compound, symmetry, theory, atomic volume [A^3/atom]
tin disulfide, I-42d, SevenNet-0 (machine-learned potential), 30.7
MoNiSi, F-43m, DFT (PBE), 14.7
GaAl₄P₄As, R3m, SevenNet-0 (machine-learned potential), 21.3
BaSn2Bi2, P-3m1, PET-OMat-S (machine-learned potential), 38.9